clean (0001) surface of ruthenium, Ru atom (bonded to 8 C, and to 3 Ru of the surface) of intact adsorbed RuCp2, coverage 0.99 per nm² by r2SCAN ΔSCF on r2SCAN+rVV10 geometries (remark: its lab check passed, but had no case like this; partly dissociated, with a bond stretched by over 18%; at best metastable, as a reacted form is lower; less sure for a transition metal in a compound) -> EB(Ru 3d5/2) (EF = 0, calibrated to one experimental line) 279.95 eV, ΔBE(Ru 3d5/2) vs. the substrate peak -0.04 eV, initial-state Ru 3d5/2 chemical shift referenced to the substrate signal -0.28 eV, core-hole screening contribution to the Ru 3d5/2 BE shift relative to the substrate signal 0.24 eV
clean RuAl(110), surface Ru atom (bonded to 6 Al and 4 Ru, and to O and C of the adsorbate; 0.1 Å above the adsorbate-free surface's top heavy atom; one of 2 alike) beside reacted Cr(CO)6 (split into C5CrO5 (on Al and Ru) and CO (on Al and Ru)), coverage 1.00 per nm² by r2SCAN ΔSCF on r2SCAN+rVV10 geometries (remark: its lab check passed, but had no case like this; its calibration, in a metal, may not carry over; other products may be lower) -> EB(Ru 3d5/2) (EF = 0, calibrated to one experimental line) 278.90 eV